Calculated properties

## amorphous phase of InGaZnO₄ (3 K/ps quench), O atom (of a hydroxyl; neighbours In at 2.11 Å (which has 6 O), In at 2.14 Å (6 O); H at 0.980 Å; 0.98 Å from the defect) at interstitial H (charge +1; as a hydroxyl; nearest metals In at 2.6 Å, Zn at 2.6 Å, In at 2.6 Å, Ga at 2.7 Å and Zn at 2.9 Å), convolved with a 1 eV broadening function, energies calibrated on the observed peak of ZnO
r2SCAN with a full core hole results
remark: not checked against measurements; a learned potential made the glass; includes a lasting rearrangement of the glass
peak cross-section of the O K-edge absorption (1st of 3 peaks): 0.92 Mb
peak cross-section of the O K-edge absorption (2nd of 3 peaks): 1.33 Mb
peak cross-section of the O K-edge absorption (3rd of 3 peaks): 0.35 Mb

## amorphous In-Ga-Zn oxide (In:Ga:Zn = 1:2:1), O atom (neighbours Ga at 1.87 Å (which has 5 O), Ga at 1.88 Å (5 O), Zn at 2.01 Å (5 O)), defect-free, quenched sample 1, 1 eV broadening, energy scale calibrated to ZnO's measured peak
r2SCAN with half a core hole results
remark: not checked against measurements; a learned potential made the glass
peak cross-section of the O K-edge absorption (1st of 4 peaks): 0.81 Mb
peak cross-section of the O K-edge absorption (2nd of 4 peaks): 0.76 Mb
peak cross-section of the O K-edge absorption (3rd of 4 peaks): 1.23 Mb
peak cross-section of the O K-edge absorption (4th of 4 peaks): 0.71 Mb

## amorphous indium gallium zinc oxide with an atomic ratio of In:Ga:Zn = 2:2:1, O atom (neighbours Ga at 1.87 Å (which has 4 O), Ga at 1.87 Å (5 O), Ga at 1.90 Å (5 O)), pristine structure from quench run 2, 1 eV line broadening, absolute energy scale set by the measured peak of ZnO
r2SCAN with a full core hole results
remark: not checked against measurements; a learned potential made the glass
peak cross-section of the O K-edge absorption (1st of 2 peaks): 1.45 Mb
peak cross-section of the O K-edge absorption (2nd of 2 peaks): 1.29 Mb

## amorphous indium gallium zinc oxide with an atomic ratio of In:Ga:Zn = 4:2:3, O atom (neighbours Ga at 1.89 Å (which has 4 O), Ga at 2.11 Å (5 O), In at 2.16 Å (5 O), Zn at 2.17 Å (4 O); 1.68 Å from the defect) at an O vacancy (charge +2; the missing O was bonded to 1 In, 1 Ga and 1 Zn; nearest metals Zn at 2.0 Å, Ga at 2.5 Å, In at 2.5 Å, Zn at 3.2 Å and Ga at 3.6 Å), convolved with a 1 eV broadening function, energies calibrated on the observed peak of ZnO
r2SCAN with a full core hole results
remark: not checked against measurements; a learned potential made the glass
peak cross-section of the O K-edge absorption (1st of 2 peaks): 1.60 Mb
peak cross-section of the O K-edge absorption (2nd of 2 peaks): 0.82 Mb

## amorphous In-Zn-O with In:Zn = 1:3, O atom (neighbours Zn at 1.96 Å (which has 4 O), Zn at 2.02 Å (4 O), Zn at 2.03 Å (4 O), In at 2.13 Å (5 O)), pristine structure from quench run 1, 1 eV line broadening, absolute energy scale set by the measured peak of ZnO
r2SCAN with half a core hole results
remark: not checked against measurements; a learned potential made the glass
peak cross-section of the O K-edge absorption (1st of 3 peaks): 0.93 Mb
peak cross-section of the O K-edge absorption (2nd of 3 peaks): 0.95 Mb
peak cross-section of the O K-edge absorption (3rd of 3 peaks): 0.52 Mb

## amorphous Ga₂O₃ (a-Ga₂O₃), O atom (neighbours Ga at 1.84 Å (which has 4 O), Ga at 1.87 Å (4 O), Ga at 2.01 Å (5 O)), pristine structure from quench run 4, 1 eV line broadening, absolute energy scale set by the measured peak of ZnO
LAK with a full core hole on r2SCAN geometries results
remark: not checked against measurements; a learned potential made the glass
peak cross-section of the O K-edge absorption (1st of 3 peaks): 1.15 Mb
peak cross-section of the O K-edge absorption (2nd of 3 peaks): 0.71 Mb
peak cross-section of the O K-edge absorption (3rd of 3 peaks): 0.50 Mb

## amorphous In-Ga-O with In:Ga = 3:1, O atom (neighbours Ga at 1.92 Å (which has 4 O), In at 2.07 Å (5 O), In at 2.24 Å (6 O)), pristine structure from quench run 3, 1 eV line broadening, absolute energy scale set by the measured peak of ZnO
r2SCAN with half a core hole results
remark: not checked against measurements; a learned potential made the glass
peak cross-section of the O K-edge absorption (1st of 3 peaks): 1.02 Mb
peak cross-section of the O K-edge absorption (2nd of 3 peaks): 1.11 Mb
peak cross-section of the O K-edge absorption (3rd of 3 peaks): 0.85 Mb

## amorphous indium gallium zinc oxide with an atomic ratio of In:Ga:Zn = 3:1:2, O atom (neighbours In at 2.06 Å (which has 5 O), In at 2.08 Å (6 O), In at 2.10 Å (6 O)), quench 4, defect-free, rearranged to lower energy, 1 eV broadening, energies calibrated to expt. ZnO peak
r2SCAN with a full core hole results
remark: not checked against measurements; a learned potential made the glass
peak cross-section of the O K-edge absorption (1st of 2 peaks): 0.83 Mb
peak cross-section of the O K-edge absorption (2nd of 2 peaks): 0.97 Mb

## amorphous indium gallium zinc oxide with an atomic ratio of In:Ga:Zn = 4:1:1, mean spectrum of 8 random O atoms, pristine structure from quench run 3, 1 eV line broadening, absolute energy scale set by the measured peak of ZnO
r2SCAN with a full core hole results
remark: not checked against measurements; a learned potential made the glass
peak cross-section of the O K-edge absorption (1st of 2 peaks): 1.00 Mb
peak cross-section of the O K-edge absorption (2nd of 2 peaks): 0.73 Mb

## amorphous indium gallium zinc oxide with an atomic ratio of In:Ga:Zn = 5:1:6, O atom (neighbours Zn at 1.96 Å (which has 4 O), In at 2.02 Å (4 O), In at 2.12 Å (5 O)), pristine structure from quench run 3, 1 eV line broadening, absolute energy scale set by the measured peak of ZnO
LAK with a full core hole on r2SCAN geometries results
remark: not checked against measurements; a learned potential made the glass
peak cross-section of the O K-edge absorption (1st of 3 peaks): 1.02 Mb
peak cross-section of the O K-edge absorption (2nd of 3 peaks): 0.62 Mb
peak cross-section of the O K-edge absorption (3rd of 3 peaks): 0.62 Mb

## amorphous indium gallium zinc oxide with an atomic ratio of In:Ga:Zn = 2:1:1, O atom (neighbours Ga at 1.80 Å (which has 4 O), Ga at 1.81 Å (4 O), In at 2.60 Å (6 O)), pristine structure from quench run 2, 1 eV line broadening, absolute energy scale set by the measured peak of ZnO
LAK with a full core hole on r2SCAN geometries results
remark: not checked against measurements; a learned potential made the glass
peak cross-section of the O K-edge absorption (1st of 3 peaks): 0.97 Mb
peak cross-section of the O K-edge absorption (2nd of 3 peaks): 0.65 Mb
peak cross-section of the O K-edge absorption (3rd of 3 peaks): 0.50 Mb

## amorphous In-Zn-O with In:Zn = 1:1, O atom (neighbours In at 2.02 Å (which has 5 O), In at 2.06 Å (6 O), In at 2.16 Å (5 O)), pristine structure from quench run 1, 1 eV line broadening, absolute energy scale set by the measured peak of ZnO
r2SCAN with half a core hole results
remark: not checked against measurements; a learned potential made the glass
peak cross-section of the O K-edge absorption (1st of 2 peaks): 1.09 Mb
peak cross-section of the O K-edge absorption (2nd of 2 peaks): 0.95 Mb

## amorphous In-Ga-Zn oxide (In:Ga:Zn = 1:1:2), O atom (neighbours Ga at 1.84 Å (which has 4 O), Ga at 1.87 Å (5 O), Zn at 2.02 Å (4 O)), defect-free, quenched sample 4, 1 eV broadening, energy scale calibrated to ZnO's measured peak
LAK with a full core hole on r2SCAN geometries results
remark: not checked against measurements; a learned potential made the glass
peak cross-section of the O K-edge absorption (1st of 3 peaks): 1.32 Mb
peak cross-section of the O K-edge absorption (2nd of 3 peaks): 0.71 Mb
peak cross-section of the O K-edge absorption (3rd of 3 peaks): 0.51 Mb

## amorphous indium gallium zinc oxide with an atomic ratio of In:Ga:Zn = 3:1:1, O atom (neighbours Ga at 1.90 Å (which has 4 O), In at 2.22 Å (6 O), In at 2.32 Å (6 O)), pristine structure from quench run 4, 1 eV line broadening, absolute energy scale set by the measured peak of ZnO
r2SCAN with half a core hole results
remark: not checked against measurements; a learned potential made the glass
peak cross-section of the O K-edge absorption (1st of 3 peaks): 1.36 Mb
peak cross-section of the O K-edge absorption (2nd of 3 peaks): 1.01 Mb
peak cross-section of the O K-edge absorption (3rd of 3 peaks): 0.50 Mb

## amorphous indium gallium zinc oxide with an atomic ratio of In:Ga:Zn = 5:1:3, mean spectrum of 8 random O atoms, pristine structure from quench run 1, 1 eV line broadening, absolute energy scale set by the measured peak of ZnO
r2SCAN with a full core hole results
remark: not checked against measurements; a learned potential made the glass
peak cross-section of the O K-edge absorption (1st of 2 peaks): 0.97 Mb
peak cross-section of the O K-edge absorption (2nd of 2 peaks): 0.73 Mb

## amorphous In-Ga-Zn oxide (In:Ga:Zn = 2:1:2), O atom (neighbours Ga at 1.86 Å (which has 4 O), Zn at 1.88 Å (4 O), In at 2.10 Å (5 O)), defect-free, quenched sample 2, 1 eV broadening, energy scale calibrated to ZnO's measured peak
r2SCAN with a full core hole results
remark: not checked against measurements; a learned potential made the glass
peak cross-section of the O K-edge absorption (1st of 3 peaks): 1.08 Mb
peak cross-section of the O K-edge absorption (2nd of 3 peaks): 1.17 Mb
peak cross-section of the O K-edge absorption (3rd of 3 peaks): 0.55 Mb

## amorphous In-Ga-O with In:Ga = 1:1, O atom (neighbours Ga at 1.85 Å (which has 4 O), Ga at 1.91 Å (4 O), Ga at 1.91 Å (4 O)), pristine structure from quench run 2, 1 eV line broadening, absolute energy scale set by the measured peak of ZnO
LAK with a full core hole on r2SCAN geometries results
remark: not checked against measurements; a learned potential made the glass
peak cross-section of the O K-edge absorption (1st of 3 peaks): 1.47 Mb
peak cross-section of the O K-edge absorption (2nd of 3 peaks): 0.48 Mb
peak cross-section of the O K-edge absorption (3rd of 3 peaks): 0.39 Mb

## amorphous indium gallium zinc oxide with an atomic ratio of In:Ga:Zn = 1:1:4, O atom (neighbours Zn at 1.87 Å (which has 3 O), Zn at 2.02 Å (5 O), Zn at 2.06 Å (4 O), Zn at 2.14 Å (5 O)), pristine structure from quench run 1, 1 eV line broadening, absolute energy scale set by the measured peak of ZnO
r2SCAN with half a core hole results
remark: not checked against measurements; a learned potential made the glass
peak cross-section of the O K-edge absorption (1st of 4 peaks): 0.97 Mb
peak cross-section of the O K-edge absorption (2nd of 4 peaks): 0.91 Mb
peak cross-section of the O K-edge absorption (3rd of 4 peaks): 0.93 Mb
peak cross-section of the O K-edge absorption (4th of 4 peaks): 0.56 Mb

## amorphous indium gallium zinc oxide with an atomic ratio of In:Ga:Zn = 1:3:2, O atom (neighbours Ga at 1.87 Å (which has 4 O), Zn at 2.00 Å (5 O), In at 2.12 Å (5 O)), pristine structure from quench run 1, 1 eV line broadening, absolute energy scale set by the measured peak of ZnO
LAK with a full core hole on r2SCAN geometries results
remark: not checked against measurements; a learned potential made the glass
peak cross-section of the O K-edge absorption (1st of 3 peaks): 1.14 Mb
peak cross-section of the O K-edge absorption (2nd of 3 peaks): 0.58 Mb
peak cross-section of the O K-edge absorption (3rd of 3 peaks): 0.75 Mb

## amorphous indium gallium zinc oxide with an atomic ratio of In:Ga:Zn = 1:3:6, O atom (neighbours Ga at 1.83 Å (which has 4 O), Zn at 2.05 Å (4 O), Zn at 2.20 Å (4 O), In at 2.24 Å (5 O); 3.28 Å from the defect) at an O vacancy (charge +2; the missing O was bonded to 1 Ga and 3 Zn; nearest metals Zn at 2.1 Å, Zn at 2.4 Å, Ga at 2.5 Å, Ga at 2.9 Å and Zn at 3.2 Å), convolved with a 1 eV broadening function, energies calibrated on the observed peak of ZnO
r2SCAN with half a core hole results
remark: not checked against measurements; a learned potential made the glass; the structure isn't a minimum in HSE06; includes a lasting rearrangement of the glass
peak cross-section of the O K-edge absorption (1st of 2 peaks): 0.87 Mb
peak cross-section of the O K-edge absorption (2nd of 2 peaks): 1.05 Mb

## amorphous indium gallium zinc oxide with an atomic ratio of In:Ga:Zn = 10:1:1, O atom (neighbours Zn at 1.92 Å (which has 4 O), In at 2.07 Å (6 O), In at 2.11 Å (6 O)), pristine structure from quench run 3, 1 eV line broadening, absolute energy scale set by the measured peak of ZnO
LAK with a full core hole on r2SCAN geometries results
remark: not checked against measurements; a learned potential made the glass
peak cross-section of the O K-edge absorption (1st of 3 peaks): 0.77 Mb
peak cross-section of the O K-edge absorption (2nd of 3 peaks): 0.58 Mb
peak cross-section of the O K-edge absorption (3rd of 3 peaks): 0.86 Mb